Formula  Space group  System  Functional  Remark  Electron work function [eV]
Sc2MnGe2 (100)  P4/mbm  13.0-Å-thick slab  PBEsol  not the ground state  3.53
Ba6PtNi (10-10)  P-31c  13.2-Å-thick slab  N12  -  2.06
Pt4Ag  -  slab cut parallel to the (101) plane, t_film ≈ 10 Å, surface ∥ parent {531}_cubic  HSE06  -  5.10
La2PtCuGe4  Amm2  (010) surface, 10.9 Å film  r2SCAN+SOC  -  3.82
ScPt2Zn  I-4m2  (100) surface, 7.6 Å film  WC  -  4.25
Ti6SnSb2 (10-10)  P-62m  12.4-Å-thick slab  LDA  -  3.96
Ca2AgGaN  P21/m  (010) surface, 5.4 Å film  HSE06  -  2.88
Ta4SnC2P (11-20)  P-6m2  6.5-Å-thick slab  HSE06  -  4.26
NbCu2 (10-10)  P6_3/mmc  4.2-Å-thick slab  r2SCAN  -  3.91
NbRhAl2  -  slab cut parallel to the (110) plane, ca. 8 Å thick, in the ordered crystal's own setting, outermost Al sites occupied by Cu  BLYP  -  3.85
Ba3Al2Ge2 (100)  Immm  8.6-Å-thick slab  r2SCAN  -  2.69
MgAg8In2 (100)  C2/m  13.9-Å-thick slab  MS-PBEl  -  4.03
CaZnGe (11-20)  P-6m2  8.4-Å-thick slab  PBEsol  -  3.63
YSc2N (11-20)  R-3m  9.7-Å-thick slab  HSE06  -  3.16
NpSb  Fm-3m  (001) surface, 12.2 Å film  PBEsol+SOC  -  4.14
AgCu3  P4/mmm  (110) surface, 5.7 Å film  BEEF-vdW  -  4.68
CoPtSe4  P2/m  2D sheet, 2-layer-thick film  HSE06  -  5.92
Zr2WVC4 (11-20)  R3m  4.7-Å-thick slab  HSE06  -  3.84
FeCo6Ni2  -  (001) film, about 10 Å thick (on the ordered crystal's own axes)  MS-PBEl  -  4.30
SrCu  -  (11-20) film, about 8 Å thick, with Li for the outermost Cu  PBEsol  -  2.97
Ba3Au (11-20)  R-3m  13.8-Å-thick slab  r2SCAN  -  2.37
tungsten diarsenide (010)  C2/m  8.2-Å-thick slab  PBEsol  -  4.85
TiMo2NbC4 (010)  C2/m  6.1-Å-thick slab  r2SCAN+SOC  -  4.05
PdNb2Te6  C2/m  2D sheet, 2-layer-thick film  rVV10  -  4.82